First-principles data

- Sc9Zr4Re23 in P31m, no. 157: r²SCAN magnetic moment 0.00 μB/atom
- SrPbIn2Ge8N14 in P3, no. 143: r²SCAN magnetic moment 0.00 μB/atom
- Be6BCl3F12 in R-3m, no. 166: r²SCAN magnetic moment 0.00 μB/atom
- K2Mo3S13 in P31m, no. 157: vdW-DF3-opt2 magnetic moment 0.00 μB/atom
- BaAc6Sb4Te2Se in I4/mmm, no. 139: PBEsol magnetic moment 0.00 μB/atom
- Ta2ReAu in P4/nmm, no. 129: r²SCAN magnetic moment 0.00 μB/atom
- LuTe3 in P2_1/m, no. 11: r²SCAN+D4 magnetic moment 0.00 μB/atom
- Y2Ni3Ga in R-3m: r²SCAN magnetic moment 0.00 μB/atom
- Mg2NiO4 in P4122: r²SCAN magnetic moment 0.00 μB/atom
- Er4Mg3Si2 in Cmmm, no. 65: r²SCAN (remark: 4f moments left out) magnetic moment 0.00 μB/atom
- AcMgAgAs2 in P3m1, no. 156: r²SCAN magnetic moment 0.00 μB/atom
- Al2O3 in C2/c, no. 15: r²SCAN magnetic moment 0.00 μB/atom
- CoO2 in I4_1/amd, no. 141: r²SCAN+U magnetic moment 0.00 μB/atom
- K7AsS2 in I4/mmm, no. 139: HSE06+D3 magnetic moment 0.00 μB/atom
- MgHfN2 in P3m1, no. 156: r²SCAN magnetic moment 0.00 μB/atom
- Ca2MgHg3O6 in P6_3/mcm, no. 193: r²SCAN magnetic moment 0.00 μB/atom